Ge(110) surface with all other surface sites capped by H, reaction GaCl3(g) → GaCl2* + Cl* (dissociative adsorption) at two bonded surface atoms (bare Ge and bare Ge), 1.36 nm² surface cell by HSE06-D3(BJ)//r2SCAN+rVV10 (remark: not checked against measurements) → reaction energy relative to the separated reactants -2.27 eV
dissociation of adsorbed SiIN(CH3)2 into adsorbed N(CH3)2 and SiI on Si-terminated hexagonal MoSi2(10-11) by rev-vdW-DF2 (remark: not checked against measurements) → reaction energy at infinite separation of the adsorbed species -0.06 eV
surface step SiH2OC(CH3)(CHC(CH3)(O))* → SiHOC(CH3)(CHC(CH3)(O))* + H* on the Rh(211) surface by r2SCAN+rVV10//rev-vdW-DF2 (remark: not checked against measurements; a bond is so stretched that an adsorbate may be little more than its pieces; the slab's lower magnetic state isn't used) → reaction energy at infinite separation of the adsorbed species -0.73 eV
bare Cu(111), reaction Ru(EtCp)2 → C14H17Ru* + H* (by C-H scission; Ru(EtCp)2 = bis(ethylcyclopentadienyl)ruthenium) at a full inhibitor layer of butylphosphonic acid (bound by BuPO3H2 → PC4H10O3* + ½ H2; 5.4 per nm²), less one molecule per cell,, 1.48 nm² cell by optB88-vdW//r2SCAN+rVV10 (remark: not checked against measurements; the inhibitors move aside, over an unknown barrier; the reference layer relaxed to a lower form) → reaction energy before product desorption, relative to the separated reactants 1.85 eV